F on N's site in a stack of amorphous HfO2 between TiN(001) electrodes with 5.2 more O per nm² (in the electrode's outer plane at interface 1, at a site bonded to 1 Hf + 5 Ti, 8.6×10¹³ per cm²) was studied in DFT (PBEsol) (remark: one site in one model; includes another atom's leaving its site; another form of the defect shifts it differently; includes a wider rearrangement of the stack; only its sign was checked against measurements), where its ΔSBH for electrons (positive = increase in effective work function) equals -0.36 eV.